{"compound": "monoclinic Hf10Ta2Be4HgSi8Te4", "space_group": "C2/m", "method": "r²SCAN+rVV10", "volume [Å³/atom]": 19}